At the DFT (r2SCAN) level, Rh₄Al (#87) shows a DOS(EF) of 1.08 per eV per atom.
According to DFT (r2SCAN), Sc₄Nb₂Al₃C₃ (#15) has a DOS(EF) of 0.49 per eV per atom.
At the DFT (r2SCAN) level, Pd₁₄AuGe (#38) shows a DOS(EF) of 1.20 per eV per atom.
At the DFT (r2SCAN) level, Zr2Mn5B4 (Fmmm) shows a DOS(EF) of 0.45 per eV per atom.
At the DFT (r2SCAN) level, NdCdGa (P-62m) shows a DOS(EF) of 0.13 per eV per atom.
According to DFT (r2SCAN), SrPt₂Zn₂ (#139) has a DOS(EF) of 0.29 per eV per atom.
According to DFT (r2SCAN), Fe3Pd2Pt2 (C2/m) has a DOS(EF) of 0.61 per eV per atom.
At the DFT (r2SCAN) level, TaMnAl (#74) shows a DOS(EF) of 0.25 per eV per atom.
According to DFT (r2SCAN), Sc₅ZrZn₃ (#193) has a DOS(EF) of 0.65 per eV per atom.
According to DFT (r2SCAN), Y2AuSi2 (P4/mbm) has a DOS(EF) of 0.46 per eV per atom.
At the DFT (r2SCAN) level, NiPt₃Ag₂ (#164) shows a DOS(EF) of 0.56 per eV per atom.
At the DFT (r2SCAN) level, Ni₈In₂As (#123) shows a DOS(EF) of 0.63 per eV per atom.
At the DFT (r2SCAN) level, Zr₂Ni₃Al₅ (#36) shows a DOS(EF) of 0.40 per eV per atom.
According to DFT (r2SCAN), ordered AuGa₁.₅Al₀.₅ (#115) has a DOS(EF) of 0.30 per eV per atom.
According to DFT (r2SCAN), TiAs (#194) has a DOS(EF) of 0.47 per eV per atom.
According to r²SCAN+rVV10, La2NiCuBi4 (P-4m2) has a DOS(EF) of 0.46 per eV per atom.
According to DFT (r2SCAN), TiPd₄Zn₃ (#139) has a DOS(EF) of 0.27 per eV per atom.
According to DFT (r2SCAN), Ba₅InSi₂ (#140) has a DOS(EF) of 0.48 per eV per atom.
According to DFT (r2SCAN), Sr₂Au₅Zn₅ (#47) has a DOS(EF) of 0.35 per eV per atom.
At the DFT (r2SCAN) level, LaAu2Ge3 (I4/mmm) shows a DOS(EF) of 0.31 per eV per atom.
According to r²SCAN+rVV10, In4Te3Se (P2/c) has a DOS(EF) of 0.46 per eV per atom.
At the DFT (r2SCAN) level, Sc₂AuSi₃ (#69) shows a DOS(EF) of 0.33 per eV per atom.
At the DFT (r2SCAN) level, Zr₄CoRu₃ (#123) shows a DOS(EF) of 0.38 per eV per atom.
At the DFT (r2SCAN) level, La₃CuAl₃Sn₂ (#189) shows a DOS(EF) of 0.45 per eV per atom.
According to DFT (r2SCAN), Sc₄Ru₂CuZn (#166) has a DOS(EF) of 0.58 per eV per atom.
At the DFT (r2SCAN) level, Y₆CoAs₂ (#44) shows a DOS(EF) of 0.45 per eV per atom.
According to DFT (r2SCAN), Sr3Ag2In9 (Immm) has a DOS(EF) of 0.24 per eV per atom.
At the DFT (r2SCAN) level, HfTaNi₄ (#74) shows a DOS(EF) of 0.41 per eV per atom.
At the DFT (r2SCAN) level, Fe₂AuAl (#139) shows a DOS(EF) of 0.37 per eV per atom.
According to DFT (r2SCAN), Zr₂MnRu (#225) has a DOS(EF) of 0.94 per eV per atom.
At the DFT (r2SCAN) level, Mn₂Pt₉Cu (#123) shows a DOS(EF) of 0.82 per eV per atom.
At the DFT (r2SCAN) level, TaPtGa (#194) shows a DOS(EF) of 0.62 per eV per atom.